First-principles data

- Ga16BiAs15 [P3m1], (11-20) surface: DFT-r2SCAN surface energy 0.6 J/m2
- Ag2PbBeS4(100) surface [I-4, #82]: r2SCAN+rVV10 surface energy 0.6 J/m2
- TaPdAg [P4/nmm], (001) surface: DFT-r2SCAN surface energy 1.1 J/m2
- enargite-type Cu3PSe4(100) surface: DFT-r2SCAN (remark: may be polar) surface energy 0.3 J/m2
- Dy3GaO6 [Cmc21], (221) surface: DFT-r2SCAN (remark: may be polar) surface energy 1.3 J/m2
- pyrochlore Sc2Ge2O7(100) surface: DFT-r2SCAN surface energy 2.1 J/m2
- ZnAl2GeN4(230) surface [Pmn2_1, #31]: DFT-r2SCAN surface energy 2.1 J/m2
- VRu3Ir2(10-13) surface [P-62m, #189]: DFT-r2SCAN surface energy 3.1 J/m2